DFT results

Q: What does r²SCAN+rVV10 give for the point defect Sn_Pd in Pd2In3 [P-3m1] (sublattice concentration 1/12) (remark: doubtful)?
A: The DOS near EF (about ±0.4 eV) is 0.234 states/eV per atom.